DFT results

MoSiGe (P3₂12, #153) was studied in optB86b-vdW, where its longitudinal speed of sound in a polycrystal equals 6.851 km/s, its transverse speed of sound in a polycrystal equals 4.084 km/s and its elastic Debye temperature equals 553.0 K. half-Heusler HfRhAs (F4̄3m, #216) was studied in r2SCAN meta-GGA, where its longitudinal speed of sound in a polycrystal equals 4.823 km/s, its transverse speed of sound in a polycrystal equals 2.399 km/s and its elastic Debye temperature equals 304.0 K. Within PET-MAD-S 1.6 (machine-learned potential), CaLaCuGa (F4̄3m, #216) is found to have a longitudinal speed of sound in a polycrystal of 3.819 km/s, a transverse speed of sound in a polycrystal of 2.092 km/s and an elastic Debye temperature of 239.6 K. LaYFe2CSi2 (Cm) was studied in HSE06 hybrid DFT, where its longitudinal speed of sound in a polycrystal equals 5.915 km/s, its transverse speed of sound in a polycrystal equals 3.510 km/s and its elastic Debye temperature equals 457.4 K.